First-principles data

With DFT-HSE06, we obtain for HgTiMoO6 (space group P3, #143) a calculated least direct gap of 3.30 eV, a calculated band gap with spin-orbit coupling of 2.98 eV and a calculated least direct gap with spin-orbit coupling of 3.25 eV. With DFT-r2SCAN, we obtain for layered perovskite RbLaNb2O7 (space group Imma, #74) an electrons per atom (filled shells, Rb 4p) of 6.0, a band centre from the valence band top (filled shells, Rb 4p) of -8.92 eV, an electrons per atom (filled shells, La 5d) of 1.1, a band centre from the valence band top (filled shells, La 5d) of -2.47 eV, an electrons per atom (filled shells, La 4f) of 0.2 and a band centre from the valence band top (filled shells, La 4f) of -1.42 eV. Calculations on RbSrMoF6 (space group Imma, #74) with r2SCAN+U yield a mean Bader basin volume (Rb) of 28.5 Å³, a mean Bader basin volume (Sr) of 16.7 Å³, a mean Bader basin volume (Mo) of 13.4 Å³ and a mean Bader basin volume (F) of 16.6 Å³. Calculations on Rh2PtSn (space group P4/mmm, #123) with DFT-r2SCAN yield a unscreened plasma energy of free electrons of 4.79 eV, a least unscreened plasma energy over polarisations of 4.58 eV, a lowest plasmon of 20.54 eV, a sunlight absorbed by an opaque piece of 39 %, a daylight through a 10 nm film of 14 % and a width of hyperbolic range of 0.00 eV. Calculations on Ca2ZnSb2 (space group Pnma, #62) with r2SCAN+rVV10 shifted to the HSE06 gap yield a refractive index at long wavelengths of 3.36, an electronic permittivity of 11.3, a refractive index at 589 nm of 4.28, a birefringence at long wavelengths of 0.089, a birefringence at 589 nm of 0.376 and an onset of direct absorption at 1 per μm of 0.90 eV. With DFT-r2SCAN, we obtain for FeNi8Pd3 (space group Pm, #6) a site moments (Fe) of 3.22 μB. With r2SCAN+rVV10, we obtain for K3AgSe2 (space group R-3c, #167) a mean Bader basin volume (K) of 24.1 Å³, a mean Bader basin volume (Ag) of 35.0 Å³ and a mean Bader basin volume (Se) of 48.3 Å³. Calculations on Pu2Tc2Ge2C (space group C2/m, #12) with DFT-r2SCAN yield a quadrupole coupling size (Ge) of 44.9 MHz, a highest NQR line (Ge) of 7.47 MHz, a field gradient Vzz (C) of -2.93 ×10²¹ V/m² and a field gradient's asymmetry (C) of 0.48.